Computed values

At the HSE06 hybrid DFT level, Nb$_5$VMo$_2$ (No. 5) (under uniaxial strain of -4.5% in the [100] direction) shows a volume of 16.5 Å³/atom.

At the r2SCAN meta-GGA level, MgZn3S2Se2 (Pm) shows a volume of 21.9 Å³/atom.

According to DFT (PBEsol), La$_2$CrCoO$_6$ (No. 148) (remark: doubtful) has a volume of 11.1 Å³/atom.

According to HSE06 hybrid DFT, AuPd$_3$In$_2$ (No. 38) has a volume of 17.0 Å³/atom.